{"formula": "ZrSSe", "case": "freestanding sheet", "xc": "PET-MAD-S 1.6 (machine-learned potential)", "remark": "without LO-TO splitting", "highest zone-center phonon frequency [cm-1]": 330}
{"formula": "tetragonal KAg₂BN₂", "sg": "No. 139", "xc": "PET-OMat-S (machine-learned potential)", "remark": "without LO-TO splitting", "highest zone-center phonon frequency [cm-1]": 1619}